When the etch reaction Ni(s) + 4 PF3(g) → Ni(PF3)4(g) of bulk nickel (Fm-3m) is calculated with RPBE//r2SCAN+rVV10 (remark: only r2SCAN+rVV10 has a lab check's verdict), the overall ΔE per removed atom is -1.39 eV.
When the etch reaction SnF4(s) + 2 HBr(g) → SnF2Br2(g) + 2 HF(g) of bulk SnF4 (I4/mmm) is calculated with r2SCAN+rVV10, the overall ΔE per removed atom is 0.96 eV.
We ran RPBE//r2SCAN+rVV10 on the reaction Ga* + 3 F* + Ga(NMe2)3(g) → GaF2(NMe2)(g) + GaF(NMe2)2(g) at the added Ga atom (originally bonded to 6 F) on (01-12) GaF3 with one additional GaF3 unit (2.01 nm² cell) (remark: r2SCAN+rVV10 missed its lab check on which materials etch) and found that its overall ΔE per removed atom is 0.36 eV.
When the reaction Zr* + 4 F* + TMEDA(g) → Zr vacancy + ZrF4(TMEDA)(g) (TMEDA = tetramethylethylenediamine) at a top Zr atom (originally bonded to 6 F) on amorphous-state ZrF4 (1.39 nm² cell) is calculated with RPBE//r2SCAN+rVV10 (remark: not checked against measurements; one site of one small amorphous model), the overall ΔE per removed atom is 0.44 eV.
When the reaction Zr* + 4 F* + 3 CF3COOH(g) → Zr vacancy + ZrF(CF3COO)3(g) + 3 HF(g) at a top Zr atom (originally bonded to 6 F; already out on the surface, 6.4 Å from its lattice site) on ZrO2(-111) (monoclinic, fluorinated surface, 18.0 F/nm²) (in a rebuilt form of the surface, 1.33 nm² cell) is calculated with HSE06-D3(BJ)//r2SCAN+rVV10 (remark: r2SCAN+rVV10 missed its lab check on which materials etch; the surface has many rebuilt forms, and lower ones may exist; the surface is metastable, as it has a lower form), the overall ΔE per removed atom is 3.10 eV.
We ran r2SCAN+rVV10 on the reaction Ni* + 2 Cl* + 2 NMe3(g) → NiCl2(NMe3)2(g) at the added Ni atom (originally bonded to 4 Cl) on (10-14) NiCl2 with one additional NiCl2 unit (1.44 nm² cell) (remark: not checked against measurements) and found that its overall ΔE per removed atom is -1.24 eV.
We ran RPBE//r2SCAN+rVV10 on the etch reaction FeF3(s) + 3 Hacac(g) → Fe(acac)3(g) + 3 HF(g) of bulk FeF3 (R-3c) (remark: only r2SCAN+rVV10 has a lab check's verdict; another spin state is close in energy) and found that its overall ΔE per removed atom is 1.08 eV.
When the reaction Y* + 3 F* + 2 H2(g) → Y vacancy + YH2F(g) + 2 HF(g) at a top Y atom (originally bonded to 3 O and 3 F) on fluorinated bixbyite Y2O3(111), F areal density 3.1 × 10¹⁴ cm⁻² (1.94 nm² cell) is calculated with HSE06-D3(BJ)//r2SCAN+rVV10 (remark: r2SCAN+rVV10 missed its lab check on which materials etch), the overall ΔE per removed atom is 13.10 eV.
We ran HSE06-D3(BJ)//r2SCAN+rVV10 on the reaction Co* + 2 Cl* + 2 Hdmae(g) → Co vacancy + Co(dmae)2(g) + 2 HCl(g) (dmae = 2-dimethylaminoethoxide) at a top Co atom (originally bonded to 5 Cl) on CoCl2(10-14) (1.49 nm² cell) (remark: r2SCAN+rVV10 missed its lab check on which materials etch) and found that its overall ΔE per removed atom is 3.32 eV.
We ran ωB97M-V//r2SCAN+rVV10 on the reaction Hf* + 4 F* + 2 Hhfac(g) → Hf vacancy + HfF2(hfac)2(g) + 2 HF(g) at a top Hf atom (originally bonded to 6 F) on HfF4(-111) (1.78 nm² cell) (remark: r2SCAN+rVV10 missed its lab check on which materials etch) and found that its overall ΔE per removed atom is 2.32 eV.
We ran RPBE//r2SCAN+rVV10 on the etch reaction ZnF2(s) + 2 Htfac(g) → Zn(tfac)2(g) + 2 HF(g) (tfac = trifluoroacetylacetonate) of ZnF2 bulk (P42/mnm) (remark: only r2SCAN+rVV10 has a lab check's verdict) and found that its overall ΔE per removed atom is 0.71 eV.
We ran HSE06-D3(BJ)//r2SCAN+rVV10 on the reaction Li* + F* + iPrOH(g) → Li vacancy + Li(OiPr)(g) + HF(g) at a top Li atom (originally bonded to 5 F) on LiF(100) (1.18 nm² cell) (remark: r2SCAN+rVV10 missed its lab check on which materials etch) and found that its overall ΔE per removed atom is 4.91 eV.
We ran r2SCAN+rVV10 on the reaction Cr* + 3 F* + 3 HCl(g) → Cr vacancy + CrCl3(g) + 3 HF(g) at a top Cr atom (originally bonded to 5 F) on CrF3(01-12) at its fivefold site (1.27 nm² cell) (remark: this method missed its lab check on which materials etch; includes a rearrangement of the surface) and found that its overall ΔE per removed atom is 5.92 eV.
When the reaction Mn* + 2 Cl* + 2 HCOOH(g) → Mn vacancy + Mn(HCOO)2(g) + 2 HCl(g) at a top Mn atom (originally bonded to 5 Cl) on MnCl2(10-14) (1.58 nm² cell) is calculated with HSE06-D3(BJ)//r2SCAN+rVV10 (remark: r2SCAN+rVV10 missed its lab check on which materials etch), the overall ΔE per removed atom is 3.46 eV.
We ran RPBE//r2SCAN+rVV10 on the reaction Ti* + 4 F* + NH3(g) → Ti vacancy + TiF4(NH3)(g) at a top Ti atom (originally bonded to 4 O and 2 F) on fluorinated anatase TiO2(101), with 10.3 F per nm² (1.16 nm² cell) (remark: not checked against measurements) and found that its overall ΔE per removed atom is 0.67 eV.
We ran ωB97M-V//r2SCAN+rVV10 on the reaction Ni* + 2 HCl(g) + 2 pyridine(g) → Ni vacancy holding 2 H + NiCl2(py)2(g) (py = pyridine) at a top Ni atom (originally bonded to 5 O) on pristine NiO(100) surface (1.38 nm² cell) (remark: not checked against measurements; a structure isn't fully relaxed; another spin state is close in energy) and found that its overall ΔE per removed atom is -1.82 eV.
We ran rev-vdW-DF2//r2SCAN+rVV10 on the etch reaction CuCl2(s) + 2 Htfac(g) → Cu(tfac)2(g) + 2 HCl(g) (tfac = trifluoroacetylacetonate) of CuCl2 bulk (C2/m) (remark: only r2SCAN+rVV10 has a lab check's verdict) and found that its overall ΔE per removed atom is 1.41 eV.
We ran RPBE//r2SCAN+rVV10 on the reaction Al* + 3 F* + 2 H2(g) → Al vacancy + AlH2F(g) + 2 HF(g) at a top Al atom (originally bonded to 6 F) on sixfold-coordinated site on the α-AlF3 (01-12) surface (1.92 nm² cell) (remark: r2SCAN+rVV10 missed its lab check on which materials etch) and found that its overall ΔE per removed atom is 6.41 eV.
When the reaction In* + 3 F* + PEt3(g) → In vacancy + InF3(PEt3)(g) at a top In atom (originally bonded to 3 O and 3 F) on fluorinated bixbyite In2O3(111), F areal density 3.4 × 10¹⁴ cm⁻² (1.78 nm² cell) is calculated with RPBE//r2SCAN+rVV10 (remark: not checked against measurements), the overall ΔE per removed atom is 2.49 eV.
When the reaction Y* + 3 F* + 3 HBr(g) → Y vacancy + YBr3(g) + 3 HF(g) at a top Y atom (originally bonded to 8 F) on YF3(010) (1.66 nm² cell) is calculated with r2SCAN+rVV10 (remark: this method missed its lab check on which materials etch), the overall ΔE per removed atom is 6.54 eV.
We ran r2SCAN+rVV10 on the reaction Hf* + 4 Cl* + 2 H2O(g) → Hf vacancy + HfCl2(OH)2(g) + 2 HCl(g) at a top Hf atom (originally bonded to 4 O and 3 Cl) on Cl-terminated m-HfO2(-111) (9.2 Cl nm⁻²) (1.31 nm² cell) (remark: this method missed its lab check on which materials etch; includes the strain of a crowded layer; may include a rearrangement of the surface) and found that its overall ΔE per removed atom is 2.07 eV.
When the reaction Ag* + Cl* + TMEDA(g) → Ag vacancy + AgCl(TMEDA)(g) (TMEDA = tetramethylethylenediamine) at a top Ag atom (originally bonded to 4 Cl) on AgCl(100) (1.81 nm² cell) is calculated with ωB97M-V//r2SCAN+rVV10 (remark: not checked against measurements; the whole slab distorted, so it may not be the real surface), the overall ΔE per removed atom is 1.58 eV.
When the reaction Sr* + 2 F* + 2 NH3(g) → Sr vacancy + Sr(NH2)2(g) + 2 HF(g) at a top Sr atom (originally bonded to 7 F) on SrF2(111) (1.29 nm² cell) is calculated with ωB97M-V//r2SCAN+rVV10 (remark: r2SCAN+rVV10 missed its lab check on which materials etch), the overall ΔE per removed atom is 10.19 eV.
We ran HSE06-D3(BJ)//r2SCAN+rVV10 on the etch reaction CoO(s) + 2 HCl(g) + pyridine(g) → CoCl2(py)(g) + H2O(g) (py = pyridine) of bulk CoO (Fm-3m) (remark: only r2SCAN+rVV10 has a lab check's verdict) and found that its overall ΔE per removed atom is -0.80 eV.
We ran rev-vdW-DF2//r2SCAN+rVV10 on the etch reaction ZnCl2(s) + 2 SMe2(g) → ZnCl2(SMe2)2(g) of ZnCl2 bulk (Pna21) (remark: only r2SCAN+rVV10 has a lab check's verdict) and found that its overall ΔE per removed atom is -0.19 eV.
We ran RPBE//r2SCAN+rVV10 on the reaction Cu* + Cl* + en(g) → Cu vacancy + CuCl(en)(g) (en = ethylenediamine) at a top Cu atom (originally bonded to 3 Cl) on CuCl(110) (1.60 nm² cell) (remark: not checked against measurements; the whole slab distorted, so it may not be the real surface) and found that its overall ΔE per removed atom is 0.01 eV.
When the reaction Mg* + 2 F* + 2 NH3(g) → Mg vacancy + Mg(NH2)2(g) + 2 HF(g) at a top Mg atom (originally bonded to 5 F) on MgF2(110) (1.58 nm² cell) is calculated with r2SCAN+rVV10 (remark: this method missed its lab check on which materials etch), the overall ΔE per removed atom is 8.88 eV.
We ran HSE06-D3(BJ)//r2SCAN+rVV10 on the etch reaction LaF3(s) + 3 CH3SH(g) → La(SCH3)3(g) + 3 HF(g) of bulk LaF3 (P-3c1) (remark: only r2SCAN+rVV10 has a lab check's verdict) and found that its overall ΔE per removed atom is 6.83 eV.
We ran ωB97M-V//r2SCAN+rVV10 on the reaction Sn* + 4 F* + 2 C2H6(g) → Sn vacancy + SnF2(C2H5)2(g) + 2 HF(g) at a top Sn atom (originally bonded to 5 O and 1 F) on rutile SnO2(110) fluorinated to a coverage of 9.3 F atoms/nm² (1.29 nm² cell) (remark: r2SCAN+rVV10 missed its lab check on which materials etch; sensitive to the slab's thickness) and found that its overall ΔE per removed atom is 6.91 eV.
When the reaction La* + 3 Cl* + 3 H2O(g) → La vacancy + La(OH)3(g) + 3 HCl(g) at a top La atom (originally bonded to 8 Cl) on LaCl3(10-10) (1.96 nm² cell) is calculated with r2SCAN+rVV10 (remark: this method missed its lab check on which materials etch), the overall ΔE per removed atom is 6.98 eV.
When the etch reaction NiF2(s) + 2 HCOOH(g) → Ni(HCOO)2(g) + 2 HF(g) of bulk NiF2 (P42/mnm) is calculated with RPBE//r2SCAN+rVV10 (remark: only r2SCAN+rVV10 has a lab check's verdict; another spin state is close in energy), the overall ΔE per removed atom is 1.25 eV.
We ran rev-vdW-DF2//r2SCAN+rVV10 on the etch reaction MgCl2(s) + CH3COOH(g) → MgCl(CH3COO)(g) + HCl(g) of MgCl2 bulk (R-3m) (remark: only r2SCAN+rVV10 has a lab check's verdict) and found that its overall ΔE per removed atom is 2.15 eV.